1. Pu1 Rb1 Te4 (space group No. 125): HSE06 calculated band gap 1.19 eV
2. B4 Dy1 V1 (space group No. 55): r²SCAN interband ε2 (3 eV) 13, interband ε2 (5 eV) 9.5